compound; symmetry; method; bulk modulus [GPa]
orthorhombic CaLaPt2; Amm2; r²SCAN; 80